Compound & Symmetry & Method & Result \\
\hline
Au$_{2}$La$_{2}$Ni$_{15}$ & R$\bar{3}$m, #166 & DFT (r2SCAN) & La 5d contribution to N(E$_{F}$) in states per eV per La atom 0.28; La 4f contribution to N(E$_{F}$) in states per eV per La atom 0.046; Ni 3d contribution to N(E$_{F}$) in states per eV per Ni atom 1.26; Au 5d contribution to N(E$_{F}$) in states per eV per Au atom 0.21 \\
Au$_{2}$Ba$_{8}$In$_{3}$ & Cmmm, #65 & DFT (r2SCAN) & ratio of absorption cross-section to particle volume for a small sphere suspended in water at wavelengths of 400 to 700 nm 33 μm²/μm³; ratio of absorption cross-section to particle volume for a small sphere suspended in water at wavelengths of 700 to 1350 nm 8.5 μm²/μm³ \\
Mg5PdAu2 & Pbam & DFT (r2SCAN) & modulus of rigidity 25.5 GPa; E 68.7 GPa; Poisson's ratio ν 0.35; ρ 7.23 g/cm3; bulk modulus under hydrostatic loading 74.8 GPa; universal elastic anisotropy (A$_{U}$) 2.6 \\
lithium aluminum diselenide & Pna2_1, #33 & r²SCAN shifted to the HSE06 gap & RI (long-wavelength limit) 2.17; high-frequency dielectric constant ε$_{∞}$ 4.70; real part of the complex refractive index at 589 nm 2.25; Δn(λ → ∞) 0.017; birefringence at 589 nm 0.022; Abbe number V$_{d}$ 19 \\